{"formula": "Fe7 Pd1", "sg": "Pmmm", "xc": "DFT-PBEsol", "incompressibility [GPa]": 182}
{"formula": "Cd1 La1 S1 Sb1", "sg": "R-3m", "case": "lattice fixed to that of LaZnSbS", "xc": "DFT-PBEsol", "electron band mass [m0]": 0.17}
{"formula": "double perovskite Ba2UZnO6", "xc": "DFT-PBEsol", "total (electronic + ionic) dielectric constant": 25}
{"formula": "Cd1 Ge1 Rb2 Se4", "sg": "I-4", "xc": "DFT-r2SCAN", "ΔE_f [eV per atom]": -0.9}
{"formula": "SnCl3F3Si", "sg": "C2/m", "xc": "r2SCAN+rVV10", "calculated lowest direct bandgap [eV]": 3.672}
{"formula": "Ag1 Al2 Cu2 Ni3", "sg": "Pmmm", "xc": "rMGGAC", "calculated band-gap energy [eV]": 0.0}
{"formula": "Co1 Ge2 Ir2 Pt1 Si6", "sg": "Pm", "case": "ε_biax = -3% in the (001) plane, all other strains zero", "xc": "DFT-r2SCAN", "calculated band-gap energy [eV]": 0.0}
{"formula": "FePt3Pd12", "sg": "P4/mmm", "case": "at 5 GPa", "xc": "DFT-PBEsol", "unit cell dimension a [Å]": 3.839, "c lattice constant [Å]": 15.38, "crystallographic density D_x [g/cm3]": 14.06, "⟨d_NN⟩ [Å]": 2.694, "shortest Pd–neighbor distance in the first coordination shell [Å]": 2.659, "longest Pd bond length in the first coordination shell [Å]": 2.760}
{"formula": "Gd3Si2", "sg": "P4/mbm", "xc": "PET-OMat-S (machine-learned potential)", "ΔE_f [eV per atom]": -0.7}
{"formula": "Cu2 Se5 Sn1 Sr2", "sg": "C2/m", "xc": "DFT-r2SCAN", "V/N [Å^3/atom]": 24}
{"formula": "vanadium disilicide (VSi2)", "sg": "Pnma", "xc": "optB88-vdW", "average DOS within approximately ±0.4 eV of the Fermi level [states/eV per atom]": 0.654}
{"formula": "Ca3 Y1", "sg": "Cmmm", "xc": "TPSS", "average DOS within approximately ±0.2 eV of the Fermi level [states/eV per atom]": 1.879, "average band velocity magnitude at E_F [10⁵ m/s]": 1.587}